| compound | space group | theory | result |
|---|---|---|---|
| CdPbSe₄Sn₂ | P2/m | PET-OMAD-S (machine-learned potential) | bulk modulus 55 GPa |
| MgNiO₂ | Pmmm | DFT-r2SCAN | formation energy -2.1 eV per atom |